Simulation summary

At the HSE06 hybrid DFT level, tantalum on the yttrium site (TaY) (14-fold site) in In2NiY6 (P-62m) (substituted fraction x = 1/18) shows an energy of substitution of 1.25 eV.
At the WC level, indium on the magnesium site (InMg) in AuGa3Mg3Pd2 (P-62m) (substituted fraction x = 1/9) (remark: doubtful: it includes the strain energy of another functional's geometry) shows an energy of substitution of 0.50 eV.
At the DFT-LDA level, magnesium on the calcium site (MgCa) in CaHfN2 (R-3m) (substituted fraction x = 1/16) (remark: doubtful: it includes the strain energy of another functional's geometry) shows an energy of substitution of 1.13 eV.
According to DFT-LDA, In substituting for Hg in AgHg2AlSe4 (I-42m) (1 in 8) (remark: doubtful: it includes the strain energy of another functional's geometry) has an energy of substitution of -0.13 eV.